Calculated properties

monoclinic CoSb2, (110) surface, non-spin-polarized
functional: DFT-r2SCAN
work function φ: 4.69 eV

Ni-Ga compound Ni3Ga4 (R-3m), (0001) surface, non-spin-polarized
functional: DFT-r2SCAN
work function φ: 4.67 eV

Ni3P (Pnma), (101) surface, no spin
functional: r2SCAN+rVV10
work function φ: 4.70 eV

Zr-Ta-Ga compound Zr2TaGa (Fm-3m), (210) surface
functional: DFT-r2SCAN
work function φ: 3.77 eV

W2AlB2 (tungsten aluminum boride) (Cmmm), (010) surface
functional: DFT-r2SCAN
work function φ: 4.13 eV

Ta-Ni compound TaNi (Cmcm), (001) surface, non-spin-polarized
functional: DFT-r2SCAN
work function φ: 4.61 eV

La-Sn compound LaSn (Cmcm), (111) surface
functional: DFT-r2SCAN
work function φ: 3.48 eV

Nb3GaSi5 (niobium gallium silicide) (Cmcm), (103) surface
functional: DFT-r2SCAN
work function φ: 4.25 eV

Ti-Re-Au-Hg compound Ti3Re2AuHg (Cmmm), (010) surface
functional: DFT-r2SCAN
work function φ: 4.54 eV

La5ThAlGe5 (P21/m), (010) surface
functional: DFT-PBEsol
work function φ: 2.85 eV

Ta-Fe-Sn compound TaFeSn (F-43m), (110) surface
functional: DFT-r2SCAN
work function φ: 4.52 eV

Y5Ru4Te5 (yttrium ruthenium telluride) (P4/n), (001) surface
functional: r2SCAN+rVV10
work function φ: 2.64 eV

Zr2Cu2Zn15 (R-3m), (10-14) surface
functional: DFT-r2SCAN
work function φ: 4.30 eV

Ti14W4B4C17 (R-3m), (0001) surface
functional: DFT-PBEsol
work function φ: 6.46 eV

Ti-Nb-Ru compound Ti3Nb2Ru2 (R-3m), (21-37) surface
functional: DFT-r2SCAN
work function φ: 3.71 eV

CsRh3O6 (cesium rhodium oxide) (C2/m), (100) surface
functional: DFT-r2SCAN
work function φ: 4.62 eV

Hf2C (P42/mnm), (110) surface
functional: DFT-r2SCAN
work function φ: 3.54 eV

Mg-Ni compound Mg3Ni2 (P4132), (211) surface, non-spin-polarized
functional: DFT-r2SCAN
work function φ: 3.51 eV

Lu-Zr-Sn compound LuZrSn (P4/nmm), (001) surface
functional: DFT-r2SCAN
work function φ: 3.31 eV

AcPd2As2 (actinium palladium arsenide) (I4/mmm), (112) surface
functional: DFT-r2SCAN
work function φ: 3.68 eV

bcc Cr, (211) surface
functional: DFT-r2SCAN
work function φ: 3.95 eV
observed: Cr (bcc, Im-3m): work function 4.6 eV

orthorhombic PtGe, (210) surface
functional: DFT-r2SCAN
work function φ: 5.00 eV

Pt-Cu-Ag compound Pt3CuAg2 (P-3m1), (01-11) surface
functional: r2SCAN+rVV10
work function φ: 5.05 eV

Ta-W-Mo-Al compound TaWMoAl (Pmmm), (210) surface
functional: DFT-r2SCAN
work function φ: 4.46 eV